DFT results

Compound	Symmetry	Case	Functional	Remark	E_form [eV]
Sr2Pd4Zn3In	P-4m2	neutral Zn vacancy (5-fold site), 30-atom cell, from the pure elements	r2SCAN	-	1.37
Y8Ge3PS4	R-3m, rhombohedral	Ge_{i}^{0}, 32 atoms per supercell, pure elements as reference	r²SCAN+SOC	-	2.40
ordered HfS0.25Se1.75	Pm, monoclinic	v_{Se}^{0} (site 3 of 7), 24 atoms per supercell, pure elements as reference	HSE06+D3(BJ)	doubtful: it includes the strain energy of another functional's geometry	4.65
Y3Rh4In7	P-1	neutral In interstitial, 28-atom cell, from the pure elements	r2SCAN	-	1.08
intermetallic Zr2AgZn6	P6/mmm, hexagonal	Zr_{Zn}^{0}, 27 atoms per supercell, pure elements as reference	PBEsol	-	1.02
Cu4Te2S	P2_1/m, monoclinic	v_{Cu}^{0} (site 2 of 3), 28 atoms per supercell, pure elements as reference	PBEsol	-	0.49
intermetallic Sc3HfZn4	P4/mmm, tetragonal	Sc_{Hf}^{0}, 32 atoms per supercell, pure elements as reference	PBEsol	-	-0.32
BaLaNO	Pmc2_1, orthorhombic	v_{N}^{0}, 32 atoms per supercell, pure elements as reference	HSE06	doubtful: it includes the strain energy of another functional's geometry	2.50
Sc2PBi	R-3m, rhombohedral	O_{i}^{0}, 28 atoms per supercell, pure elements as reference	r²SCAN+D3(BJ)-ATM	-	-1.76
intermetallic La5Pd5Zn2	C2/m, monoclinic	Pd_{Zn}^{0}, 36 atoms per supercell, pure elements as reference	r2SCAN	-	-0.66
Zn3In2Ge3N8	Cmm2, orthorhombic	v_{N}^{0} (next to 3 Ge and 1 In), 32 atoms per supercell, pure elements as reference	HSE06	doubtful: it includes the strain energy of another functional's geometry	2.22
intermetallic BaPtZn3	I4mm, tetragonal	v_{Pt}^{0}, 25 atoms per supercell, pure elements as reference	PET-OMAD-S (machine-learned potential)	-	1.77
intermetallic BaMgZn2Ga2	P-3m1, trigonal	v_{Ga}^{0}, 24 atoms per supercell, pure elements as reference	PBEsol	doubtful	1.17
intermetallic AgCu7	Cmmm, orthorhombic	C_{i}^{0}, 32-atom supercell, Cu-rich conditions	LDA	doubtful: it includes the strain energy of another functional's geometry	2.22
CoNi6Ge4	P3m1	neutral Ge vacancy (next to 10 Ni), 33-atom cell, from the pure elements	rev-vdW-DF2	doubtful: it includes the strain energy of another functional's geometry	0.75
Nb2CN	P3m1, trigonal	H_{i}^{0}, 32 atoms per supercell, pure elements as reference	HSE06	doubtful: it includes the strain energy of another functional's geometry	1.48
Ti5Si3O	P6_3/mcm, hexagonal	v_{O}^{0}, 36 atoms per supercell, pure elements as reference	MACE-MPA-0 (machine-learned potential)	-	4.51
Ga6Al2N3As5	P1, triclinic	As_{i}^{0}, 32 atoms per supercell, pure elements as reference	r²SCAN+D3(BJ)	doubtful: it includes the strain energy of another functional's geometry	2.34
Ti2WCu	P4/mmm	neutral W vacancy, 32-atom cell, from the pure elements	rev-vdW-DF2	doubtful: it includes the strain energy of another functional's geometry	1.91
Cu2Cr3SbSe8	R-3m, rhombohedral	v_{Se}^{0} (next to 2 Cr, 1 Cu and 1 Sb), 28 atoms per supercell, pure elements as reference	PBEsol	-	1.97
potassium copper phosphide (K2CuP)	Cmcm, orthorhombic	Cu_{i}^{0}, 32 atoms per supercell, pure elements as reference	PBEsol	-	2.42
LaPO4	P21/c	neutral O vacancy (site 3 of 4), 24-atom cell, from the pure elements	r2SCAN	-	4.98
CdZn2SeTe2	I-4m2	neutral Zn-on-Cd antisite, 30-atom cell, from the pure elements	PBEsol	-	-0.09
Cd3SeTe2	Cm	neutral Se vacancy (site 2 of 2), 36-atom cell, from the pure elements	PBEsol	-	2.71